Calculated properties

Ga2Te5 (digallium pentatelluride) (space group I4/m), +1.2% biaxial strain in the (001) plane by PET-MAD-S 1.6 (machine-learned potential) -> volume 33 Å³ per atom
VPd2Au (space group P4/mmm) by PET-OMAD-S (machine-learned potential) -> formation energy -0.2 eV per atom
BePb3N2O (space group P4/mmm) by DFT (r2SCAN) (remark: without LO-TO splitting) -> highest zone-center phonon 1180 cm⁻¹
CsScGeBr3Cl3 (space group P1), on the lattice of RbScGeBr3Cl3 by DFT (r2SCAN) (remark: without LO-TO splitting) -> highest zone-center phonon 308 cm⁻¹
Ni3Sb (space group P63/mmc) by DFT (r2SCAN) -> density 9.844 g/cm³, mean distance to the nearest neighbour 2.566 Å, lattice constant a 5.234 Å, lattice constant c 4.236 Å, mean distance from Sb to its 12 nearest neighbours 2.621 Å
Sr2Si3GeO10 (space group P-1), on the lattice of Ca2Si3GeO10 by DFT (r2SCAN) -> static dielectric constant 9
Zn3Mg2Te5 (space group Imm2) by hybrid DFT (HSE06) -> computed band gap 2.5 eV
Ba2CuAuO4 (space group C2/m) by SevenNet-l3i5 (machine-learned potential) -> bulk modulus 72 GPa
CuAgMg (space group P4/nmm) by PET-MAD-S 1.6 (machine-learned potential) -> lowest optical phonon at the zone centre (negative if imaginary) 82.64 cm⁻¹
MoSi2-type AlAu2 (space group I4/mmm), +0.8% uniaxial strain along [110] by hybrid DFT (HSE06) -> lowest optical phonon at the zone centre (negative if imaginary) 83.30 cm⁻¹
Zn4Mg4S7Se (space group P3m1) by DFT-PBEsol -> computed smallest direct gap 1.911 eV
MoV6 (space group R-3), +3% biaxial strain in the (0001) plane by MACE-MPA-0 (machine-learned potential) -> volume 14 Å³ per atom
Nb3TaS8 (space group R3m) by PBEsol+SOC -> density of states within about 0.4 eV of the Fermi level 0.658 states/eV per atom
PbNa2Se2 (space group P-3m1) by r2SCANh -> computed band gap 2.2 eV
ZnCd2MgSe4 (space group Pm), at 2 GPa by DFT-PBEsol (remark: without LO-TO splitting) -> highest zone-center phonon 291 cm⁻¹
NiIrMnV (space group Pmmm), +2% uniaxial strain along [100] by WC (remark: doubtful) -> density of states within about 0.2 eV of the Fermi level 0.963 states/eV per atom, mean Fermi velocity 2.859 10⁵ m/s, spin polarisation near the Fermi level -2.43 %, largest spin moment on one atom 2.496 μB
ZrHf2SeTe5 (space group P3m1), at 8 GPa by r2SCAN+D3(BJ) -> computed band gap 0.0 eV
Ga3P2As (space group Imm2) by MS0 -> computed smallest direct gap 1.790 eV
NiIr2 (space group P-3m1) by r2SCAN+SOC -> magnetic moment 0.2 μB per atom
ZrSSe (space group P21/m), -0.75% biaxial strain in the (100) plane by rVV10 -> volume 24 Å³ per atom
Sr2SiGeO6 (space group P21) by DFT-PBEsol -> electron effective mass 0.43 electron masses
Nb3TaSe2 (space group P4mm) by optB88-vdW (remark: doubtful: it includes the strain energy of another functional's geometry) -> energy of mixing from Ta2Se and Nb2Se in the P4/nmm structure -20.59 meV/atom
BeHgS2 (space group R3m) by DFT-PBEsol (remark: doubtful: two programs disagree under PBEsol) -> mean lattice thermal conductivity at 300 K 3.197 W/(m K), lattice thermal conductivity across the c axis at 300 K 3.934 W/(m K), lattice thermal conductivity along the c axis at 300 K 1.724 W/(m K), mean lattice thermal conductivity at 300 K with a single isotope of each element 3.217 W/(m K)
HfPb2 (space group Cmcm) by r2SCAN+SOC -> density of states within about 0.2 eV of the Fermi level 0.349 states/eV per atom